First-principles data

[r2SCAN meta-GGA] Pt5Pd3 (space group Cmcm), no spin: mass density = 17.58 g cm⁻³, cohesive energy of the solid = 5.07 eV per atom, D(E_F) = 1.858 per eV per atom
[r²SCAN+rVV10] Na3AuTe2 (space group Ibam): net spin moment = 0.00 μ_B/atom